Computed values

amorphous Al53B28Na14Ge5 oxide; r2SCAN+rVV10 (remark: a learned potential made the glass); mass per unit volume 2.759 g/cm3; Young modulus 83.4 GPa; average cation CN 4.23; average bond length 1.836 Å; formation energy per atom (E_form) -2.84 eV/atom
melt-quenched amorphous In-Sn-Mg-O (cation ratio In:Sn:Mg = 65:27:8); r²SCAN (remark: a learned potential made the glass); zero-frequency dielectric constant 14.9
melt-quenched amorphous S-Ge-Se (30 at.% Ge and 29 at.% Se, balance S); r²SCAN (remark: a learned potential made the glass); zero-frequency dielectric constant 6.50
melt-quenched amorphous Sn-Ga-In-Zn-O (cation ratio Sn:Ga:In:Zn = 28:27:27:18); r2SCAN+rVV10 (remark: a learned potential made the glass); mass per unit volume 6.220 g/cm3; Young modulus 108 GPa; average cation CN 5.20; average bond length 2.044 Å; formation energy per atom (E_form) -1.80 eV/atom
melt-quenched amorphous (Hf₀.₄₃Ti₀.₃₇Zr₀.₂)O₂; r2SCAN+rVV10 (remark: a learned potential made the glass); mass per unit volume 6.802 g/cm3; Young modulus 150 GPa; average cation CN 6.30; average bond length 2.062 Å; formation energy per atom (E_form) -3.56 eV/atom
melt-quenched amorphous Se-Te-As-In (26 at.% Te, 20 at.% As and 8 at.% In, balance Se); r2SCAN+rVV10 (remark: a learned potential made the glass); mass per unit volume 5.034 g/cm3; Young modulus 18.7 GPa; average CN 2.58; average bond length 2.589 Å; formation energy per atom (E_form) -0.0845 eV/atom
melt-quenched amorphous Sn-Hf-Zn-O (cation ratio Sn:Hf:Zn = 68:23:9); r2SCAN+rVV10 (remark: a learned potential made the glass); mass per unit volume 7.155 g/cm3; Young modulus 130 GPa; average cation CN 5.85; average bond length 2.071 Å; formation energy per atom (E_form) -2.19 eV/atom
melt-quenched amorphous Si₄₀.₇O₁₄.₈N₄₄.₄; r2SCAN+rVV10 (remark: a learned potential made the glass); mass per unit volume 2.911 g/cm3; Young modulus 212 GPa; average cation CN 3.99; average bond length 1.720 Å; formation energy per atom (E_form) -1.45 eV/atom